DFT results

- isolated Al adatom on the bare ZrN(100) surface: r2SCAN+rVV10 (remark: this method missed its lab check on metal adatoms; the program warned about an electronic state) adsorption energy relative to the free atom (negative = bound) -3.523 eV
- unsupported (001) nanosheet comprising 6 cationic layers of orthorhombic Pca21-ZrO2, polar axis along c, 1×2 supercell (53 Å²) with 2 OH⁻ adsorbed on the positive surface and 2 H⁺ on the negative surface, 2 Sm substituting for Zr and 1 oxygen vacancy, dopants in the outermost cation layer of the negative polar surface: r2SCAN+rVV10 (remark: not checked against measurements) ΔE_sol for host + bixbyite Sm2O3 → Sm-doped host + monoclinic ZrO2 -0.502 eV per Sm
- lone Mn adatom on biaxially stretched graphene (1.5% tensile strain): r2SCAN+rVV10 adatom–C bond length (shortest) at the most stable site 2.50 angstrom, height above the topmost atom of the clean surface at the most stable adsorption site 2.03 angstrom, Bader charge at the lowest-energy site 0.67 e, Hirshfeld spin moment (absolute value) of the adsorbed atom at its global-minimum adsorption site 5.51 Bohr magnetons
- monoclinic HfO2 (P21/c), Ba on Hf's site next to S on O's site, charge -2, on the O site with 3 Hf at 2.04 to 2.14 Å, atom: S with 4 Hf at 2.40 to 3.22 Å, 9 O at 2.63 to 3.07 Å and 1 Ba at 2.87 Å, part of the defect: HSE06 ΔSCF on r2SCAN geometries (remark: such values missed their lab check, which had only other elements) S 2p core-level shift with respect to S_O in the 0 charge state -0.63 eV
- amorphous In-Zn oxide (In:Zn = 5:1), O atom (bonded to 2 In and 1 Zn; 2.88 Å from the defect) at an O vacancy (charge 0; the missing O was bonded to 2 In and 1 Zn; nearest metals In at 1.2 Å, In at 2.1 Å, Zn at 2.2 Å, Zn at 3.1 Å and In at 3.4 Å): HSE06 on r2SCAN geometries (remark: such values missed their lab check; a learned potential made the glass; the sign means little, as η is near 1) C_Q(¹⁷O) -4.24 MHz
- cubic OsAl (Pm-3m), gallium diffusing by the vacancy mechanism, substitutional on the Os site, paired with V_Os: DFT (r2SCAN) (remark: not checked against measurements; an upper bound; activation energies built on it missed their lab check) barrier to long-range 3D migration 3.12 eV, maximum saddle-point energy of the dopant-moving jumps, with the lowest dopant–vacancy pair as zero 2.45 eV
- amorphous Pd80Si20 with one added La atom, geometry-optimized from the largest cavities, site average: DFT (r2SCAN) (remark: a learned potential made the glass) net atomic charge of La from Bader analysis, saddle point of the easiest hop 1.53 e, Bader volume of La at the saddle point of the lowest-barrier hop 18.7 Å^3, La magnetic moment at the saddle point of the easiest hop 0 Bohr magnetons, shortest interatomic distance to La at the saddle point of the minimum-barrier jump 2.70 angstrom
- the third transition state in the aqueous cleavage of the Si-Ge bond of SiH(GeH3)(OH)-GeH3 (a cluster model of SiGe) by OH⁻ with N(CH3)4⁺, 3 further explicit waters, etchant at 1 mol/L, its parts already together, associative path; at this point: H transfer: ωB97M-V/SMD//B3LYP-D4 intrinsic atomic orbital partial charge on the central silicon atom 1.24 e, leaving-germanium IAO charge -0.09 e
- the reaction BF* → B* + F* on Rh(100): rev-vdW-DF2 (remark: this method missed its lab check) forward barrier Ea,fwd, referenced to the adsorbed reactant 1.72 eV
- diamond cubic Si (Fd-3m), Bi on Si's site next to interstitial Si, charge 0, spin 1/2, about Cs symmetry, nucleus: Si with 4 Si at 2.32 to 2.37 Å, 5.11 Å from the atom with the most spin, mean of 2 alike: r2SCAN on HSE06 geometries local spin population from Voronoi analysis 0.028 electrons
- β-Si3N4 (P6_3/m), Al_Si–Ti_Si center, q = -1: DFT (r2SCAN) (remark: such values missed their lab check) initial-state N 1s core-level binding energy shift relative to the pristine crystal for an atom 0.9 Å from the defect center -1.23 eV, initial-state N 1s core-level binding energy shift relative to the pristine crystal for an atom 2.2 Å from the defect center -0.95 eV, initial-state N 1s core-level binding energy shift relative to the pristine crystal for an atom 2.3 Å from the defect center -1.38 eV, Si 2p binding energy shift from the defect-free crystal in the initial-state approximation, for one atom 2.6 Å from the defect centre (lower value of 2 site types at this distance) -0.91 eV, initial-state chemical shift of the silicon 2p binding energy, referenced to the perfect lattice, for the atom with the higher value of 2 distinct kinds lying 2.6 Å from the centre of the defect -0.73 eV, initial-state N 1s core-level binding energy shift relative to the pristine crystal for an atom 2.7 Å from the defect center -0.74 eV
- 4H-SiC, Al_Si–F_i center, 4H polytype, charge 0, on the Si site with 4 C at 1.88 to 1.89 Å, atom: Al with 1 F at 1.72 Å, 3 C at 1.92 to 1.95 Å and 3 Si at 2.62 to 2.64 Å, part of the defect: PBEsol ΔSCF on r2SCAN geometries (remark: such values missed their lab check, which had only other elements) Al 2p core-level shift with respect to Al_Si in the -1 charge state 1.16 eV
- Pca2₁ HfO2 with 6.25% Ti on the cation sites, polar-phase (001) in-plane lattice, ε∥ = 0%, this phase in its lowest-energy epitaxial orientation, single quasirandom Hf30Ti2O64 supercell: HSE06 on r2SCAN+rVV10 geometries (remark: not checked against measurements) ΔE vs. polar Pca21 film 0.0 meV per formula unit
- the reactant complex of the gas-phase abstraction Ti(CH3)2Cp2 + OH → Ti(CH2)(CH3)Cp2 + H2O, doublet: r2SCAN-D4//ωB97X-D3(BJ) (remark: not checked against measurements) enthalpy relative to the separated reactants at 298 K -12.2 kJ/mol
- V_O defect in the interface region of GeO2 on Ge(001), 5.1 Å into the amorphous GeO2 from interface 2, total charge 0, reaction: Ge-Ge + H2O → Ge-OH + H-Ge: HSE06 + transition-state theory with a kT/h prefactor (remark: one path at one site in one model; may include a change elsewhere in the stack; not checked against measurements) common logarithm of the forward rate coefficient in s⁻¹, with zero-point correction, at 125 °C 5.9, common logarithm of the forward rate coefficient in s⁻¹, with zero-point correction, at 400 °C 9.0, log10 of the ZPE-corrected reverse rate constant in s⁻¹ at 125 °C -4.3, log10 of the ZPE-corrected reverse rate constant in s⁻¹ at 400 °C 3.0
- clean MgO(100) surface, ordered monolayer of the thiol C10H5F17S (R-SH → RS* + H*, R = 1H,1H,2H,2H-perfluorodecyl, H* on a surface anion), areal density 2.84 nm⁻², 1-molecule supercell: rev-vdW-DF2 (remark: this kind of calculation missed its lab check; protons moved, so the layer isn't quite the equation's product) coating thickness t (highest atom of the surface before coating to highest atom of the monolayer, H ignored) 12.3 angstrom
- cubic TiN (Fm-3m), In_N, rich limits from the elemental reference phases or the onset of spontaneous vacancy formation, neglecting secondary compound phases: RPBE on r2SCAN geometries (remark: not checked against measurements) solution energy of In under Ti-rich conditions, relative to bulk In 8.39 eV, solution energy of In under N-rich conditions, relative to bulk In 10.15 eV
- V_S–O pair near the amorphous HfO2/1L MoS2 heterointerface, within 1L MoS2, 1.5 Å away from interface no. 1: HSE06+D3(BJ) (remark: one site in one model) total spin magnetic moment (q = 0) 0.00 Bohr magnetons, nearest-neighbor distance of the O atom, to Mo, charge state 0 2.046 angstrom, partial charge of the oxygen atom from intrinsic atomic orbitals, charge state 0 -0.67 e
- a-HfO2/a-SiO2 between TiN(001) electrodes with 1.7 extra O atoms per nm², O atom (bonded to 3 Hf at 2.07 to 2.45 Å and 1 Ti at 2.10 Å; 3.3 Å from the defect's centre; 2.0 Å into the amorphous HfO2 from the electrode's outer plane) at interstitial H (4.0 Å into the amorphous HfO2 from the electrode's outer plane) in a stack: DFT (r2SCAN) (remark: one small model of the interface; the stack has a lower, rebuilt form; includes a wider rearrangement of the stack) ground-state QTAIM charge of O -1.37 e, number of extra electrons on the core-ionised atom in bands within approximately 1 eV of the Fermi level 0.00
- second transition state in the aqueous cleavage of the Si-O bond of Si(CH2CH2CF3)(OH)2-OSiH3 (a cluster model of a low-k film or a silane's monolayer) by HF, 3 further explicit waters, etchant at 1 mol/L, associative path; at this point: H transfer: B3LYP-D4/C-PCM length of the Si–O bond to the leaving group 1.882 angstrom, absolute value of the imaginary frequency 551 1/cm
- gallium vacancy near the interface of HfO2 with the (0001) surface of GaN, 1.6 Å into GaN from interface 2, N-polarity (000-1) face of GaN touching HfO2, 4 bonds to N: hybrid DFT (HSE06) (remark: one site in one model; this method missed its lab check) isotropic HFCC (14N) of the atom with the largest spin population, charge state +2 15.3 MHz
- wurtzite AlN (P63mc), Ca on Al's site next to a vacancy of N, charge -1, spin 1/2, about C1 symmetry, nucleus: N with 4 Al at 1.87 to 1.93 Å, 4.84 Å from the atom with the most spin: DD-PBE0 on HSE06 geometries isotropic part of the nitrogen-14 hyperfine tensor 19.3 MHz, nitrogen-14 anisotropic hyperfine parameter (A∥ − a)/2 1.64 MHz, e²Qq/h (¹⁴N) 0.17 MHz, local spin population from Voronoi analysis 0.041 electrons
- InGaZnO4 in a low-density amorphous state at 5.24 g/cm³, O atom (bonded to 1 In and 2 Ga; 3.60 Å from the defect) at interstitial H (charge +1; as a hydroxyl; nearest metals Ga at 2.4 Å, In at 2.6 Å, Zn at 2.7 Å, Ga at 2.9 Å and Zn at 3.4 Å): DFT (r2SCAN) (remark: such values missed their lab check; a learned potential made the glass) C_Q(¹⁷O) 5.25 MHz, ηQ 0.28
- RuO4 on unpassivated, bare Pt(111), molecularly adsorbed at 0.94 per nm²: r2SCAN+rVV10 net Bader charge of the adsorbate -0.78 e, work function change upon adsorption 0.27 eV
- amorphous In-Ga-Zn oxide (In:Ga:Zn = 5:1:3), Zn atom (bonded to 4 O; 2.37 Å from the defect) at interstitial H (charge -1; as a hydroxyl; nearest metals Zn at 2.4 Å, Zn at 2.5 Å, In at 2.7 Å, In at 3.0 Å and Zn at 3.1 Å): DFT (r2SCAN) (remark: not checked against measurements; a learned potential made the glass; it may ionize in a larger cell; metals trap two of the electrons, and in HSE06 such forms are almost never as stable as charge +1; without the cell's charged background, about 0.2 eV higher per unit of positive charge; with the core hole its sign may differ) initial-state Zn 1s core-level binding energy shift relative to the Zn average in the defect-free film 0.02 eV, Zn 1s binding energy shift in the initial-state approximation, relative to the same atom without the defect -0.18 eV
- a-TiSi2O6, reaction Si-O + H2O → Si-OH + H-O of one molecule with one Si-O bond, at a representative 1.61 Å Si–O bond, attacked Si coordinated by 4 O, leaving O by 1 Si and 1 Ti, Si–O–Ti angle 139°: r2SCAN on r2SCAN+rVV10 geometries (remark: barely checked against measurements; a learned potential made the glass; other bonds change too; probably about 0.2 eV too low, to judge by coupled cluster on molecules; the search is unsure in glasses with a metal; the attacked bond doesn't fully break; a higher saddle may lie on the way) Ea (from the molecule's lowest state next to the bond) 1.38 eV
- amorphous gallium zinc oxide with an atomic Ga:Zn ratio of 1:1, Zn atom (with a share of the trapped electrons; neighbours O at 1.99, 2.03 and 2.13 Å; nearest metal Zn at 2.63 Å; 1.54 Å from the defect) at an O vacancy (charge 0; the missing O was bonded to 1 Ga and 3 Zn; nearest metals Zn at 1.5 Å, Zn at 1.6 Å, Zn at 1.9 Å, Ga at 1.9 Å and Zn at 3.7 Å): HSE06 on r2SCAN geometries (remark: such values missed their lab check; a learned potential made the glass) ⁶⁷Zn NQCC (C_Q) 24.1 MHz, ηQ 0.59
- decomposition of surface-bound CH3CH2I to surface-bound CH2CH2I and H on Mo(110) with 1.8 coadsorbed CH2CHCHCH2 per nm², surface cell area 1.12 nm²: RPBE//rev-vdW-DF2 (remark: an adsorbed state may be short-lived; the layer has a lower arrangement that the search missed; the saddle is mainly another motion than the bond's breaking; further bonds break past the saddle) activation energy of the reverse reaction from the separately adsorbed products 0.19 eV
- the reaction Mo(NH3)Br3* → MoBr3* + NH3* on Mo/N-terminated β-Mo2N(001): rev-vdW-DF2 (remark: the barrier may be far too high, as the path may not begin at the reactant's lowest pose; a reactant or product has no intact minimum; further bonds break past the saddle) molybdenum-nitrogen distance in the activated complex (bond being broken) 2.54 angstrom, transition-state imaginary-mode wavenumber with immobile slab atoms, sign dropped 161 1/cm, net atomic Bader charges summed over the adsorbate in the transition state -0.76 e, zero-point vibrational energy correction to the forward reaction barrier -0.04 eV
- Ta2N (P-3m1), free-standing 1.78 nm thick (10-10) film, 20 atomic layers, both faces Ta-terminated and cut 0.89 Å above the next Ta layer: RPBE on rescaled r2SCAN geometries (remark: functionals differ widely on its moments) density of states at the Fermi level 0.588 states/(eV atom)
- c-BN, V_N, net magnetization 0 μB (q = +3), 1 μB (q = +2): DD-r2SCAN mass-weighted displacement ΔQ between charge states +3 and +2 0.88 amu^½ Å, largest atomic displacement between the +3 and +2 charge states 0.12 angstrom
- bare InN(10-10), reaction N2H4(g) → N2H3* + H* (dissociative adsorption; N2H3 goes to the In atom and H to the N atom) at two bonded surface atoms (bare In and bare N), 1.61 nm² surface cell: r2SCAN+rVV10 bond distance of the new N-In bond in the product state 2.15 angstrom, bond distance of the new H-N bond in the product state 1.02 angstrom